PbCu2SiSe4 (P3121, trigonal) | r²SCANh, of the electrons alone, at long wavelengths | refractive index (RI): 2.899 | birefringence Δn: 0.108
Li2MnF4 (P4122) | HSE06, on the structure from r²SCAN+U, of the electrons alone, at long wavelengths | refractive index (RI): 1.432 | birefringence Δn: 0.001
K2Hf3O6(O2) (P-1, triclinic) | r²SCAN0, of the electrons alone, at long wavelengths | refractive index (RI): 1.713 | birefringence Δn: 0.222
MgGa6Al5Nb3O24 (Cm, monoclinic) | r²SCANh, of the electrons alone, at long wavelengths | refractive index (RI): 1.948 | birefringence Δn: 0.308
Cs2Lu4Ga4Hf4O21 (P3, trigonal) | r²SCANh, of the electrons alone, at long wavelengths | refractive index (RI): 1.775 | birefringence Δn: 0.234
Na4SrFe3(PO4)4 (Pm) | HSE06, on the structure from r²SCAN+U, of the electrons alone, at long wavelengths | refractive index (RI): 1.661 | birefringence Δn: 0.026
ordered Bi2Zr0.75Ti1.25O7 (P1, triclinic) | r²SCANh, of the electrons alone, at long wavelengths | refractive index (RI): 2.325 | birefringence Δn: 0.028
ordered PbZr0.75Ti0.25O3 (R3m, rhombohedral) | HSE06, of the electrons alone, at long wavelengths | refractive index (RI): 2.291 | birefringence Δn: 0.078
Ti10SiO22 (C2) | r²SCANh, of the electrons alone, at long wavelengths | refractive index (RI): 2.284 | birefringence Δn: 0.140
YMnNbO6 (Cm, monoclinic) | HSE06, on the structure from r²SCAN, of the electrons alone, at long wavelengths | refractive index (RI): 2.207 | birefringence Δn: 0.284
FeTi2SbO8 (C2/m, monoclinic) | PBEsol+U, on the structure from r²SCAN+U, of the electrons alone, at long wavelengths | refractive index (RI): 2.604 | birefringence Δn: 0.254
FeGa2N3 (Cmc21, orthorhombic) | HSE06, on the structure from r²SCAN, of the electrons alone, at long wavelengths | refractive index (RI): 2.509 | birefringence Δn: 0.102
Ca9Hg11O20 (P-1, triclinic) | r²SCAN0, of the electrons alone, at long wavelengths | refractive index (RI): 1.714 | birefringence Δn: 0.067
PrRuO4 (P21/c, monoclinic) | PBEsol+U, on the structure from r²SCAN+U, of the electrons alone, at long wavelengths | refractive index (RI): 3.065 | birefringence Δn: 0.408
HfW2O8 (P213) | r²SCANh, of the electrons alone, at long wavelengths | refractive index (RI): 1.784 | birefringence Δn: 0.000
LiLa2SbS5 (Pnma, orthorhombic) | r²SCAN, of the electrons alone, at long wavelengths | refractive index (RI): 2.951 | birefringence Δn: 0.222
orthorhombic MgSiN2 | r²SCANh, of the electrons alone, at long wavelengths | refractive index (RI): 1.993 | birefringence Δn: 0.028
Ta2Mo2O11 (P-1, triclinic) | HSEsol, of the electrons alone, at long wavelengths | refractive index (RI): 2.142 | birefringence Δn: 0.193
FeTi6SbO16 (C2/m, monoclinic) | PBEsol+U, on the structure from r²SCAN+U, of the electrons alone, at long wavelengths | refractive index (RI): 2.702 | birefringence Δn: 0.253
Na3Li2Cu3Ti4O12 (C2/m, monoclinic) | r²SCANh, of the electrons alone, at long wavelengths | refractive index (RI): 2.229 | birefringence Δn: 0.330
BeCl2 (Pa-3, cubic) | PBE0, of the electrons alone, at long wavelengths | refractive index (RI): 1.563 | birefringence Δn: 0.000 [lab value: BeCl2 (phase not stated): refractive index = 1.719 (293 K)]
MgSn6Ge7Te14 (R3, rhombohedral) | r²SCAN, of the electrons alone, at long wavelengths | refractive index (RI): 6.268 | birefringence Δn: 0.251
CrTiNbO6 (P3, trigonal) | PBEsol+U, of the electrons alone, at long wavelengths | refractive index (RI): 2.790 | birefringence Δn: 0.005
W15O42(PO4)2 (R-3, rhombohedral) | r²SCAN, of the electrons alone, at long wavelengths | refractive index (RI): 2.109 | birefringence Δn: 0.008
ordered Hf0.75Ti0.25O2 (P-43m, cubic) | PBEsol, of the electrons alone, at long wavelengths | refractive index (RI): 2.357 | birefringence Δn: 0.000
Na2Al4O7 (P-1, triclinic) | PBEsol, of the electrons alone, at long wavelengths | refractive index (RI): 1.733 | birefringence Δn: 0.014
Cs3ReO5 (P212121, orthorhombic) | r²SCAN0, of the electrons alone, at long wavelengths | refractive index (RI): 1.608 | birefringence Δn: 0.048
Ti2V3O10 (Pmn21) | HSE06, on the structure from r²SCAN+U, of the electrons alone, at long wavelengths | refractive index (RI): 2.590 | birefringence Δn: 0.069
CrNbO4 (P-1, triclinic) | HSEsol, of the electrons alone, at long wavelengths | refractive index (RI): 2.342 | birefringence Δn: 0.143
BaSr7Ac8Ga8Ti8O48 (F-43m) | PBE0, of the electrons alone, at long wavelengths | refractive index (RI): 2.120 | birefringence Δn: 0.000
LiFeF4 (P21/c, monoclinic) | HSE06, on the structure from r²SCAN+U, of the electrons alone, at long wavelengths | refractive index (RI): 1.544 | birefringence Δn: 0.026
Hf9Ti2Sn5O32 (P2, monoclinic) | r²SCAN, of the electrons alone, at long wavelengths | refractive index (RI): 2.127 | birefringence Δn: 0.077